{"formula": "Co5Pd", "sg": "Cm", "case": "neutral Pd-on-Co antisite (Pd_Co) (site 2 of 5), supercell size: 36 atoms", "xc": "PBEsol", "density of states within about 0.4 eV of the Fermi level [states/eV per atom]": 0.916, "spin polarisation near the Fermi level [%]": -61.91, "net spin moment of the cell [μB]": 51.44, "largest spin moment on one atom [μB]": 1.797}
{"formula": "Zr4WC5", "sg": "R-3m", "case": "neutral C vacancy (V_C) (site 3 of 3), supercell size: 30 atoms", "xc": "r2SCAN", "density of states within about 0.4 eV of the Fermi level [states/eV per atom]": 0.196}
{"formula": "HfTiN", "sg": "Pmn21", "xc": "r2SCAN", "density of states within about 0.4 eV of the Fermi level [states/eV per atom]": 0.451}
{"formula": "Hf2ZrC3", "sg": "P2/m", "xc": "PW91", "density of states within about 0.4 eV of the Fermi level [states/eV per atom]": 0.145}
{"formula": "cubic Laves phase YIr2", "case": "neutral Ir vacancy (V_Ir), supercell size: 24 atoms", "xc": "WC", "density of states within about 0.4 eV of the Fermi level [states/eV per atom]": 0.739}
{"formula": "TiN (titanium nitride)", "sg": "I4/mmm", "case": "at a (001) biaxial strain of +2.25%", "xc": "PBE", "density of states within about 0.4 eV of the Fermi level [states/eV per atom]": 0.455}
{"formula": "NbSi4C5", "sg": "Cm", "case": "B substituting for C (next to 4 Si), 1 in 25", "xc": "GFN1-xTB (tight binding)", "density of states within about 0.4 eV of the Fermi level [states/eV per atom]": 0.388}
{"formula": "In3AsSb2", "sg": "P3m1", "xc": "PBEsol", "remark": "doubtful", "density of states within about 0.4 eV of the Fermi level [states/eV per atom]": 0.061}